First-principles data

Calculations on an O atom (bonded to 2 In and 1 Ga; 2.87 Å from the defect) at an O vacancy holding one H (charge -1; as H on metal; the missing O was bonded to 1 In and 2 Ga; nearest metals Ga at 1.6 Å, In at 2.1 Å, Ga at 2.5 Å, Zn at 3.4 Å and In at 3.5 Å) in low-density amorphous InGaZnO4 (5.53 g/cm³) with LAK on r²SCAN geometries (remark: such values missed their lab check; a learned potential made the glass; metals trap two of the electrons, and in HSE06 such forms are almost never as stable as charge +1; includes a lasting rearrangement of the glass) yield a quadrupole coupling C_Q of ¹⁷O of 4.44 MHz.